- a free-standing (001) film of 6 cation layers cut from tetragonal (P42/nmc) Hf0.5Zr0.5O2, indexed on a 3.6 × 3.6 × 5.2 Å cell, Hf and Zr in alternate planes, with 2 × (O replaced by NH) on each face per 26 Å² cell: PBEsol on r2SCAN+rVV10 geometries (remark: not checked against measurements; it may have no barrier to the lower form; sensitive to the arrangement of H; only metastable) magnitude of the vacuum potential step across the slab 0.00 eV
- a free-standing (112) film of 8 cation layers cut from tetragonal (P42/nmc) ZrO2, indexed on a 3.6 × 3.6 × 5.2 Å cell, with 3 × (O replaced by NH) on each face per 37 Å² cell: r2SCAN+rVV10 (remark: not checked against measurements; sensitive to the arrangement of H) magnitude of the vacuum potential step across the slab 0.00 eV, ionisation potential shift relative to the clean slab (measured from the bulk valence band maximum, averaged over the two faces) -0.69 eV